DFT results

compound & symmetry & case & method & result \\
\hline
TaS2 (tantalum disulphide) & R-3m, #166 & substitutional Te impurity at the S site (Te_S) (site 2 of 2), 1/16 substitution & SCAN+rVV10 & density of states within about 0.4 eV of the Fermi level 0.444 states/eV per atom \\
Au2Ag & Fddd & Mg substituting for Ag, 1 in 8 & DFT-HSE06 & density of states within about 0.4 eV of the Fermi level 0.247 states/eV per atom \\
CaPtZnAl2 & I4mm, #107 & neutral Al vacancy (V_Al), periodic cell with 25 atoms & DFT-PBEsol & density of states within about 0.4 eV of the Fermi level 0.484 states/eV per atom \\
Ti6PdAu & Pm-3, #200 & substitutional Pt impurity at the Pd site (Pt_Pd), 1/4 substitution & DFT (LDA) & density of states within about 0.4 eV of the Fermi level 1.256 states/eV per atom \\
Y2Ni4CuP3 & P-4m2, #115 & - & DFT-HSE06 & density of states within about 0.4 eV of the Fermi level 0.320 states/eV per atom \\
Th3P4-type Np3As4 & I-43d, #220 & substitutional Ti impurity at the Np site (Ti_Np), dopant: Ti, 8.33% & DFT-HSE06 & density of states within about 0.4 eV of the Fermi level 0.361 states/eV per atom; spin polarisation near the Fermi level 19.25 %; net spin moment of the cell 34.49 μB; largest spin moment on one atom 3.316 μB \\
NbCo4Cu & F-43m, #216 & - & optB88-vdW & density of states within about 0.4 eV of the Fermi level 1.300 states/eV per atom; spin polarisation near the Fermi level -45.84 %; largest spin moment on one atom 0.801 μB \\
YCoBN & P4/nmm & neutral Y interstitial, 32-atom cell & DFT-HSE06 & density of states within about 0.4 eV of the Fermi level 0.194 states/eV per atom \\